Computed values

With SevenNet-l3i5 (machine-learned potential), we obtain for the (110) surface of Mn [Pm-3n] (8.5 Å film) a surface energy γ of 2.81 J/m2. Calculations on the (0001) surface of CoCu [R-3m] (16.4 Å film) with DFT-PBEsol yield a surface energy γ of 1.70 J/m2. Calculations on a (100)-oriented surface of Sc4GeO8 [C2/m, no. 12] (10.1 Å film) with DFT-r2SCAN yield a surface energy γ of 1.30 J/m2. With MACE-MPA-0 (machine-learned potential), we obtain for a (110)-oriented surface of Pt5Ni4Cu [P4/mmm, no. 123] (5.7 Å film) a surface energy γ of 1.88 J/m2. Calculations on the (10-11) surface of V6Fe7 [R-3m] (11.8 Å film) with SevenNet-0 (machine-learned potential) yield a surface energy γ of 2.54 J/m2. Calculations on a (010)-oriented surface of Na2AuCoO4 [Amm2, no. 38] (3.6 Å film) with DFT-PBEsol (remark: not the ground state) yield a surface energy γ of 0.21 J/m2. With DFT (LDA), we obtain for a (11-20)-oriented surface of Ta2CN [P3m1, no. 156] (8.1 Å film) (remark: doubtful: it includes the strain energy of another functional's geometry) a surface energy γ of 2.07 J/m2. Calculations on the (010) surface of ZrTi5C6 [C2/m] (4.6 Å film) with DFT-r2SCAN yield a surface energy γ of 3.94 J/m2. With DFT-HSE06, we obtain for a (001)-oriented surface of CuBiO3 [P21/c, no. 14] (12.6 Å film) a surface energy γ of 0.27 J/m2. With r²SCAN+SOC, we obtain for a (0001)-oriented surface of Ta3W [R-3m, no. 166] (4.7 Å film) (remark: doubtful: it includes the strain energy of another functional's geometry) a surface energy γ of 3.21 J/m2. Calculations on a (100)-oriented surface of Y2Au2Bi [P4/mbm, no. 127] (11.8 Å film) with rev-vdW-DF2 (remark: doubtful: it includes the strain energy of another functional's geometry) yield a surface energy γ of 1.20 J/m2. With HSE03, we obtain for the (100) surface of TiNiGe2 [P4/nmm] (7.4 Å film) (remark: doubtful: it includes the strain energy of another functional's geometry) a surface energy γ of 1.74 J/m2. Calculations on the (010) surface of Fe2P2O7 [C2/m] (8.0 Å film) with PET-OMat-S (machine-learned potential) yield a surface energy γ of 0.67 J/m2. Calculations on a (10-10)-oriented surface of Zr2Fe3Si [P63/mmc, no. 194] (8.5 Å film) with MACE-MPA-0 (machine-learned potential) yield a surface energy γ of 2.36 J/m2. Calculations on a (001)-oriented surface of ordered LiTe0.5S1.5 [P21/c, no. 14] (11.5 Å film) with DFT-r2SCAN (remark: doubtful: it includes the strain energy of another functional's geometry) yield a surface energy γ of 0.22 J/m2. With SevenNet-l3i5 (machine-learned potential), we obtain for the (110) surface of FeCo3Ge [Cmcm] (7.6 Å film) a surface energy γ of 2.03 J/m2. With DFT-PBEsol, we obtain for a (11-20)-oriented surface of TiCoAl2 [R-3m, no. 166] (4.1 Å film) a surface energy γ of 1.83 J/m2. With r²SCAN+D3(BJ)+SOC, we obtain for a (11-20)-oriented surface of YScAu2Ge2 [P3m1, no. 156] (4.4 Å film) (remark: doubtful: it includes the strain energy of another functional's geometry) a surface energy γ of 1.52 J/m2. With DFT-HSE06, we obtain for a (100)-oriented surface of Ca2Al3 [Fdd2, no. 43] (5.1 Å film) (remark: doubtful: it includes the strain energy of another functional's geometry) a surface energy γ of 0.87 J/m2. Calculations on a (100)-oriented surface of Sr2Pt2Pd2P3 [I-4m2, no. 119] (8.3 Å film) with SOGGA (remark: doubtful: it includes the strain energy of another functional's geometry) yield a surface energy γ of 1.34 J/m2. With DFT-r2SCAN, we obtain for a (100)-oriented surface of Ba3In2Ge2 [Immm, no. 71] (4.5 Å film) a surface energy γ of 0.61 J/m2. With DFT-HSE06, we obtain for a (001)-oriented surface of Ni5Ga6 [Immm, no. 71] (11.9 Å film) (remark: doubtful: it includes the strain energy of another functional's geometry) a surface energy γ of 1.28 J/m2. Calculations on the (010) surface of SrInClBr2 [P21/m] (14.1 Å film) with vdW-DF3-opt2 (remark: doubtful: it includes the strain energy of another functional's geometry) yield a surface energy γ of 0.28 J/m2. Calculations on a (100)-oriented surface of double perovskite Cs2AgAuCl6 [I4/mmm, no. 139] (7.2 Å film) with MACE-MPA-0 (machine-learned potential) yield a surface energy γ of 0.10 J/m2.